crystal	symmetry	system	method	result
Sc8In2AlGa	Imm2	+4.5% biaxial strain in the (100) plane	OFR2	calculated band gap 0.00 eV
ordered NiVSi$_{1.5}$Ge$_{0.5}$	P4mm	-	optPBE-vdW	volume 12.7 Å³/atom
lithium tungsten sulfide Li$_2$WS$_4$	I-42m	-	r2SCAN+rVV10	energy of formation -1.01 eV/atom
lithium neptunium sulfide Li$_3$NpS$_4$	C2/c	-	MACE-MPA-0 (machine-learned potential)	volume 18.9 Å³/atom
Al$_4$In$_3$AsSb$_6$	R3m	-	r2SCAN	lattice constant a 4.439 Å; lattice constant c 76.20 Å; density 4.818 g/cm³; mean distance to the nearest neighbour 2.689 Å
delafossite CoPdO$_2$	-	-	PBEsol+DMFT	largest lasting moment of a d shell in the paramagnet 0.059 μB; largest instantaneous moment of a d shell 1.030 μB; mass enhancement of the quasiparticles 1.226
barium zinc germanide Ba$_3$Zn$_4$Ge$_2$	C2/m	-	PBEsol	volume 26.8 Å³/atom
MgC$_4$O$_4$	I4$_1$/amd	-	MACE-MPA-0 (machine-learned potential)	energy of formation -1.10 eV/atom
tetragonal CHN	I4mm	at 1 gigapascals	PET-OMAD-S+D3(BJ) (machine-learned potential)	volume 11.1 Å³/atom
indium bismuth antimonide In$_2$BiSb	P2$_1$/m	+0.75% (100) biaxial strain	PBEsol	longest distance from Sb to its first shell of neighbours 3.041 Å; strain normal to the (100) plane -1.216 %
gallium gold telluride GaAuTe$_2$	R-3m	-	PET-MAD-S 1.6 (machine-learned potential)	energy of formation -0.10 eV/atom
rhombohedral LiIBr2	R-3m	-	HSE06	density 3.818 g/cm³; mean distance to the nearest neighbour 2.731 Å; lattice constant a 4.265 Å; lattice constant c 24.32 Å; mean distance from the Li site to its 6 nearest neighbours 2.807 Å
sodium carbide NaC	Immm	-	MN15	calculated smallest direct gap 5.904 eV
Ag2CoNiAl4	P4mm	on the lattice of Ru2CoNiAl4	PBEsol+DMFT	calculated band gap 0.00 eV
Sc-Ni-Ga compound ScNiGa$_5$	P4/mmm	-	PBEsol	volume 15.7 Å³/atom
C$_3$H$_3$BrO$_2$	Cmc2$_1$	at 4 gigapascals	r2SCAN+rVV10	calculated band gap 3.05 eV